According to r2SCAN meta-GGA, VCuZn6 in P4/mmm has a principal EFG component Vzz at the V site of 1.24 ×10²¹ V/m², a quadrupole asymmetry parameter for vanadium of 0.97, a magnitude of CQ(V) of 1.56 MHz, a highest pure quadrupole resonance frequency of vanadium of 0.302 MHz, a principal EFG component Vzz at the Cu site of 0.63 ×10²¹ V/m² and a quadrupole asymmetry parameter for copper of 0.27. At the r2SCAN meta-GGA level, Rh2Al in Pnma shows a principal EFG component Vzz at the Al site of 1.31 ×10²¹ V/m², a quadrupole asymmetry parameter for aluminum of 0.25, a magnitude of CQ(Al) of 4.63 MHz and a highest pure quadrupole resonance frequency of aluminum of 1.37 MHz. At the r2SCAN meta-GGA level, Zr3Ag2 in I4/mmm shows a principal EFG component Vzz at the Ag site of -4.47 ×10²¹ V/m² and a quadrupole asymmetry parameter for silver of 0.00. According to r2SCAN meta-GGA, Cu6As in R-3m has a principal EFG component Vzz at the As site of 1.76 ×10²¹ V/m², a quadrupole asymmetry parameter for arsenic of 0.00, a magnitude of CQ(As) of 13.3 MHz and a highest pure quadrupole resonance frequency of arsenic of 6.63 MHz. According to r2SCAN+rVV10, Rb3AgHg2Cl8 in P-3m1 has a principal EFG component Vzz at the Ag site of -2.57 ×10²¹ V/m² and a quadrupole asymmetry parameter for silver of 0.00. At the r2SCAN meta-GGA level, Sc3CrAl3Ge2 in P-62m shows a principal EFG component Vzz at the Ge site of -5.13 ×10²¹ V/m², a quadrupole asymmetry parameter for germanium of 0.04, a magnitude of CQ(Ge) of 24.3 MHz and a highest pure quadrupole resonance frequency of germanium of 4.05 MHz. According to r2SCAN meta-GGA, La4IrSi in P21/m has a principal EFG component Vzz at the Si site of -1.77 ×10²¹ V/m² and a quadrupole asymmetry parameter for silicon of 0.18. According to r2SCAN+U, SrMn6O11 in Cmc21 has a principal EFG component Vzz at the Sr site of -5.41 ×10²¹ V/m², a quadrupole asymmetry parameter for strontium of 0.35, a magnitude of CQ(Sr) of 39.9 MHz and a highest pure quadrupole resonance frequency of strontium of 6.58 MHz. According to r2SCAN+rVV10, K2MgS2 in Ibam has a principal EFG component Vzz at the K site of -1.75 ×10²¹ V/m², a quadrupole asymmetry parameter for potassium of 0.32, a magnitude of CQ(K) of 2.55 MHz, a highest pure quadrupole resonance frequency of potassium of 1.29 MHz, a principal EFG component Vzz at the Mg site of -0.70 ×10²¹ V/m² and a quadrupole asymmetry parameter for magnesium of 0.49. At the r2SCAN meta-GGA level, YSc2Cu4Ge2Si2 in Immm shows a principal EFG component Vzz at the Cu site of -1.22 ×10²¹ V/m², a quadrupole asymmetry parameter for copper of 0.56, a magnitude of CQ(Cu) of 6.47 MHz, a highest pure quadrupole resonance frequency of copper of 3.40 MHz, a principal EFG component Vzz at the Ge site of 5.91 ×10²¹ V/m² and a quadrupole asymmetry parameter for germanium of 0.90. At the r2SCAN+rVV10 level, C13H16N4O4S in P-1 shows a principal EFG component Vzz at the S site of 21.3 ×10²¹ V/m², a quadrupole asymmetry parameter for sulfur of 0.46, a magnitude of CQ(S) of 35.8 MHz and a highest pure quadrupole resonance frequency of sulfur of 18.5 MHz. According to r2SCAN meta-GGA, Y8P3OS4 in R-3m has a principal EFG component Vzz at the P site of -0.72 ×10²¹ V/m², a quadrupole asymmetry parameter for phosphorus of 0.51, a principal EFG component Vzz at the O site of 0.75 ×10²¹ V/m², a quadrupole asymmetry parameter for oxygen of 0.00, a magnitude of CQ(O) of 0.461 MHz and a highest pure quadrupole resonance frequency of oxygen of 0.138 MHz. At the r2SCAN meta-GGA level, Y6GaP2S3 in C2/m shows a principal EFG component Vzz at the Ga site of 7.48 ×10²¹ V/m², a quadrupole asymmetry parameter for gallium of 0.28, a magnitude of CQ(Ga) of 30.9 MHz, a highest pure quadrupole resonance frequency of gallium of 15.7 MHz, a principal EFG component Vzz at the P site of 0.81 ×10²¹ V/m² and a quadrupole asymmetry parameter for phosphorus of 0.14. According to r2SCAN meta-GGA, Ca4Ga3Al in Pmm2 has a principal EFG component Vzz at the Al site of 2.33 ×10²¹ V/m², a quadrupole asymmetry parameter for aluminum of 0.02, a magnitude of CQ(Al) of 8.28 MHz and a highest pure quadrupole resonance frequency of aluminum of 2.48 MHz. At the r2SCAN+rVV10 level, K2AgNp2Se6 in P-1 shows a principal EFG component Vzz at the K site of -1.59 ×10²¹ V/m², a quadrupole asymmetry parameter for potassium of 0.53, a magnitude of CQ(K) of 2.31 MHz, a highest pure quadrupole resonance frequency of potassium of 1.21 MHz, a principal EFG component Vzz at the Ag site of -1.86 ×10²¹ V/m² and a quadrupole asymmetry parameter for silver of 0.66. At the r2SCAN meta-GGA level, Li5TiP3 in C2/c shows a principal EFG component Vzz at the Ti site of -2.01 ×10²¹ V/m², a quadrupole asymmetry parameter for titanium of 0.63, a magnitude of CQ(Ti) of 12.0 MHz and a highest pure quadrupole resonance frequency of titanium of 2.47 MHz. According to r2SCAN+rVV10, Cs2ZnSe2 in Ibam has a principal EFG component Vzz at the Cs site of -4.82 ×10²¹ V/m², a quadrupole asymmetry parameter for cesium of 0.61, a magnitude of CQ(Cs) of 0.400 MHz, a highest pure quadrupole resonance frequency of cesium of 0.082 MHz, a principal EFG component Vzz at the Zn site of -1.41 ×10²¹ V/m² and a quadrupole asymmetry parameter for zinc of 0.56. According to r2SCAN meta-GGA, YRhSb in P-62m has a principal EFG component Vzz at the Y site of -2.16 ×10²¹ V/m², a quadrupole asymmetry parameter for yttrium of 0.86, a principal EFG component Vzz at the Sb site of 10.2 ×10²¹ V/m², a quadrupole asymmetry parameter for antimony of 0.88, a magnitude of CQ(Sb) of 133 MHz and a highest pure quadrupole resonance frequency of antimony of 36.0 MHz. According to r2SCAN meta-GGA, Sc3Co8Sn in P3m1 has a principal EFG component Vzz at the Sn site of 0.77 ×10²¹ V/m² and a quadrupole asymmetry parameter for tin of 0.66. According to r2SCAN meta-GGA, La3AgAl in C2/m has a principal EFG component Vzz at the Ag site of -3.92 ×10²¹ V/m², a quadrupole asymmetry parameter for silver of 0.87, a principal EFG component Vzz at the Al site of 0.63 ×10²¹ V/m², a quadrupole asymmetry parameter for aluminum of 0.54, a magnitude of CQ(Al) of 2.24 MHz and a highest pure quadrupole resonance frequency of aluminum of 0.639 MHz. At the r2SCAN meta-GGA level, MnFeSb in Pnma shows a principal EFG component Vzz at the Mn site of -5.61 ×10²¹ V/m², a quadrupole asymmetry parameter for manganese of 0.03, a magnitude of CQ(Mn) of 44.7 MHz, a highest pure quadrupole resonance frequency of manganese of 13.4 MHz, a principal EFG component Vzz at the Fe site of -2.90 ×10²¹ V/m² and a quadrupole asymmetry parameter for iron of 0.09. At the r2SCAN meta-GGA level, alpha-cadmium diphosphide shows a principal EFG component Vzz at the Cd site of -5.57 ×10²¹ V/m² and a quadrupole asymmetry parameter for cadmium of 0.40. At the r2SCAN+rVV10 level, Cu2MnGeTe4 in I-42m shows a principal EFG component Vzz at the Cu site of -0.58 ×10²¹ V/m², a quadrupole asymmetry parameter for copper of 0.02, a magnitude of CQ(Cu) of 3.08 MHz, a highest pure quadrupole resonance frequency of copper of 1.54 MHz, a principal EFG component Vzz at the Mn site of 1.33 ×10²¹ V/m² and a quadrupole asymmetry parameter for manganese of 0.01. According to r2SCAN+rVV10, CaY2Te4 in P2/m has a principal EFG component Vzz at the Ca site of -1.03 ×10²¹ V/m², a quadrupole asymmetry parameter for calcium of 0.13, a magnitude of CQ(Ca) of 1.02 MHz and a highest pure quadrupole resonance frequency of calcium of 0.217 MHz. According to r2SCAN+U, MnSnSbO6 in C2/c has a principal EFG component Vzz at the Mn site of -4.37 ×10²¹ V/m², a quadrupole asymmetry parameter for manganese of 0.65, a magnitude of CQ(Mn) of 34.9 MHz, a highest pure quadrupole resonance frequency of manganese of 9.78 MHz, a principal EFG component Vzz at the Sn site of -12.9 ×10²¹ V/m² and a quadrupole asymmetry parameter for tin of 0.67. According to r2SCAN meta-GGA, Zr3Ru2Pt in P4/mmm has a principal EFG component Vzz at the Ru site of 2.41 ×10²¹ V/m², a quadrupole asymmetry parameter for ruthenium of 0.00, a magnitude of CQ(Ru) of 26.8 MHz and a highest pure quadrupole resonance frequency of ruthenium of 8.03 MHz. At the r2SCAN+U level, Ba3CrTi2O9 in C2/m shows a principal EFG component Vzz at the Cr site of -5.99 ×10²¹ V/m², a quadrupole asymmetry parameter for chromium of 0.02, a magnitude of CQ(Cr) of 21.7 MHz, a highest pure quadrupole resonance frequency of chromium of 10.9 MHz, a principal EFG component Vzz at the Ti site of -2.06 ×10²¹ V/m² and a quadrupole asymmetry parameter for titanium of 0.03. At the r2SCAN meta-GGA level, ScAlGe in Cmcm shows a principal EFG component Vzz at the Sc site of 0.52 ×10²¹ V/m², a quadrupole asymmetry parameter for scandium of 0.66, a magnitude of CQ(Sc) of 2.76 MHz, a highest pure quadrupole resonance frequency of scandium of 0.565 MHz, a principal EFG component Vzz at the Al site of -1.90 ×10²¹ V/m² and a quadrupole asymmetry parameter for aluminum of 0.29. According to r2SCAN meta-GGA, BaPd2SnAs in I4/mmm has a principal EFG component Vzz at the As site of 10.0 ×10²¹ V/m², a quadrupole asymmetry parameter for arsenic of 0.00, a magnitude of CQ(As) of 75.6 MHz and a highest pure quadrupole resonance frequency of arsenic of 37.8 MHz. At the r2SCAN meta-GGA level, Mg2CdO3 in P-3m1 shows a principal EFG component Vzz at the Mg site of 0.37 ×10²¹ V/m², a quadrupole asymmetry parameter for magnesium of 0.00, a magnitude of CQ(Mg) of 1.77 MHz, a highest pure quadrupole resonance frequency of magnesium of 0.530 MHz, a principal EFG component Vzz at the Cd site of -6.01 ×10²¹ V/m² and a quadrupole asymmetry parameter for cadmium of 0.00. At the r2SCAN+rVV10 level, LaAgSe2 in P-421m shows a principal EFG component Vzz at the Se site of 13.4 ×10²¹ V/m² and a quadrupole asymmetry parameter for selenium of 0.52. According to r2SCAN meta-GGA, BaCuAgSn2 in I-4m2 has a principal EFG component Vzz at the Ba site of 1.26 ×10²¹ V/m², a quadrupole asymmetry parameter for barium of 0.00, a magnitude of CQ(Ba) of 7.21 MHz, a highest pure quadrupole resonance frequency of barium of 3.61 MHz, a principal EFG component Vzz at the Cu site of -0.56 ×10²¹ V/m² and a quadrupole asymmetry parameter for copper of 0.00.